Calculated properties

HSE06-D3(BJ)//r2SCAN+rVV10 with a CCSD(T) cluster correction gives the etch step (*O)2SiF2 + HCl(g) + NH3(g) → (*O)SiClF2 + *OH + NH3(g) (HCl breaking the Si-O back bond, with NH3 as the proton's relay; once the site has reacted with 1 HF) on α-cristobalite SiO2(101) with 4.9 single silanols per nm² (1.63 nm² cell) (remark: not checked against measurements; a better way to the gas may need less) an energy required to desorb the volatile reaction product of 0.66 eV.